Calculated properties

monoclinic InBi2SbTe6 (Cm), sheet, 1-layer slab by DFT (LDA) (remark: doubtful) → E_vac − E_VBM 5.43 eV
cubic cesium hexachlororhenate (Fm-3m), Se substitutional on Cl (Se_Cl), on 1 of 24 sublattice sites by DFT-PBEsol → cell spin magnetic moment 11 Bohr magnetons, maximum spin magnetic moment on a single atom 2.283 Bohr magnetons
Pt2Mo-type Ni2V(001) slab (Immm), 11.3 Å thick layer by DFT-PBEsol → WF 4.99 eV
rhombohedral Cu4PdLa (R3m), neutral Cu vacancy (V_Cu) (11-fold site), 24-atom cell, chemical potentials of the pure elements by DFT-PBEsol → ΔE_f 0.85 eV
orthorhombic WGeSi (Amm2), neutral Ge vacancy (V_Ge) (next to 2 Ge, 3 Si and 5 W), 24 atoms per supercell by DFT-PBE → density of electronic states g(E) within roughly 0.4 eV on either side of the Fermi level 0.347 states/eV per atom
rhombohedral YKF2I2 (R3m), Se substitutional on I (Se_I) (6-fold site), on 1 of 8 sublattice sites by PBE+D3(BJ) (remark: doubtful: the moment doesn't fit the electron count, so bands are partly filled on this k-mesh) → cell spin magnetic moment 0.556 Bohr magnetons, maximum spin magnetic moment on a single atom 0.121 Bohr magnetons
cubic ordered Cs0.75Rb0.25F (Pm-3m), Ag substitutional on Rb (Ag_Rb), on 1 of 4 sublattice sites by PET-OMAD-S+D3(BJ) (machine-learned potential) → energy of substitution 4.38 eV
monoclinic ZnMgSi2N4 (P21), neutral Mg-on-Zn antisite (Mg_Zn), 32-atom cell, chemical potentials of the pure elements by DFT-PBE (remark: doubtful: it includes the strain energy of another functional's geometry) → ΔE_f -1.38 eV
orthorhombic Hf4Cu2LiNaSe10 (Amm2) by DFT-PBE (remark: doubtful) → effective mass of electrons 0.54 m_0
monoclinic SnZnHf4(010) slab (C2/m), 7.3 Å thick layer by DFT-PBE → density of electronic states g(E) within roughly 0.2 eV on either side of the Fermi level 0.903 states/eV per atom
c-silicon, neutral F interstitial defect (F_i), 32-atom cell, chemical potentials of the pure elements by DFT-PBE → ΔE_f -1.36 eV
tetragonal Hf2CN(110) slab (P4/mmm), 9.1 Å thick layer by DFT-PBEsol → surface energy 1.78 J/m²
orthorhombic ordered CdSe0.5Te0.5 (Pmn21) by PET-OMat-S (machine-learned potential) → volume 33.0 Å^3/atom
monoclinic W2MoS6 (Cm), sheet, 2-layer slab by DFT (LDA) (remark: doubtful) → electron affinity 4.43 eV
rhombohedral ordered Ga0.5Al0.5P(11-20) slab (R3m), 7.7 Å thick layer by DFT-PBEsol → surface energy 0.93 J/m²
CoCuAl2 (P4/mmm), (110) surface, 8.1 Å film by DFT-PBEsol → density of electronic states g(E) within roughly 0.2 eV on either side of the Fermi level 0.489 states/eV per atom